DFT results

* Hf2GeSn [R3m]: PBE elastic Debye temperature 235.5 K
* monoclinic In₂B₂P₃As [Pm]: PET-OMat-S (machine-learned potential) elastic Debye temperature 301.6 K
* Ga4Al3As7 [Cm], Cm order with 48% unlike pairs: GFN1-xTB (tight binding) elastic Debye temperature 294.9 K
* rhombohedral Sn₃Pb₄Se₇ [R3m]: MACE-MPA-0 (machine-learned potential) elastic Debye temperature 185.3 K
* rhombohedral LaSr [R-3m]: PET-MAD-S 1.6 (machine-learned potential) elastic Debye temperature 128.8 K
* hexagonal tantalum diboride: PBEsol elastic Debye temperature 652.2 K; vs measured: Debye temperature 545 K
* trigonal Al₂LuYO₆ [P-3m1]: PBE elastic Debye temperature 562.5 K
* rhombohedral GaSc₃N₄ [R-3m]: r2SCAN elastic Debye temperature 761.5 K